Computed values

When Ca4Sn2S3O5 (Pm) (+0.5% biaxial strain in the (001) plane) is calculated with r²SCAN, the E(ε) − E(0) is 0.327 meV/atom and the mean in-plane stress (negative in compression) is 0.769 GPa.
Experimentally, FeNi3 (phase not stated) has a Debye temperature of 400 K (calorimetric, approximate value, specific heat). We ran SevenNet-l3i5 (machine-learned potential) on L12 FeNi3 and found that its speed of sound (longitudinal, polycrystalline) is 5.977 km/s, its transverse wave speed cT in a polycrystalline solid is 3.138 km/s and its ΘD (elastic) is 468.8 K.